Y2Ru2O7 (space group Fd-3m), double counting: following, kelvin: 600; r2SCAN+DMFT at 600 K; DMFT magnetic-ion character of the band-edge states (lesser of the two edge values, 0 if there is no gap or a broad band defines it) 0.00 %